DFT results

We ran PBEsol on Fe5MnCoNi5 [Cm] and found that its mean distance from Co to its 12 nearest neighbours is 2.484 Å and its mean distance from Mn to its 12 nearest neighbours is 2.501 Å.